First-principles data

At the DFT (r2SCAN) level, In(Se)[0] in a sheet of In2SeS (36-atom cell, chemical potentials of the pure elements) (remark: doubtful: it includes the strain energy of another functional's geometry) shows a formation energy of 3.15 eV.